Calculated properties

According to MACE-MPA-0 (machine-learned potential), LiMg2Ag3 (P-3m1) has a ΔH_f of -0.2 eV per atom.
At the PET-OMat-S (machine-learned potential) level, TiGeSi (P2/c) shows a ΔH_f of -0.5 eV per atom.